DFT results

Calculations on an atomically thin sheet of HSe2V (#160) (2 layers) with HSE06+D3(BJ) yield an electron affinity (EA) of 4.11 eV.
Calculations on the (100) surface of CaGa2N4Si (#121) (9.8 Å film) with TASK yield an electron affinity (EA) of 3.66 eV.
Calculations on the (100) surface of Ag2KSbSe4 (#121) (17.5 Å film) with MS1 yield an electron affinity (EA) of 4.19 eV.
With HISS+SOC, we obtain for the (10-11) surface of SrOs2O6 (P-31m) (3.4 Å film) an electron affinity (EA) of 4.55 eV.
Calculations on the (110) surface of fergusonite LaNbO4 (#15) (9.8 Å film) with HSE06 yield an electron affinity (EA) of 0.87 eV.
With r2SCAN, we obtain for the (11-20) surface of CuGaTe2 (#156) (4.2 Å film) an electron affinity (EA) of 3.38 eV.
With HSE06, we obtain for the (010) surface of AgAuK2S2 (#12) (9.5 Å film) an electron affinity (EA) of 2.06 eV.
Calculations on an atomically thin sheet of ordered ZrSe1.5Te0.5 (#9) (1 layer) with r2SCAN+rVV10 yield an electron affinity (EA) of 5.04 eV.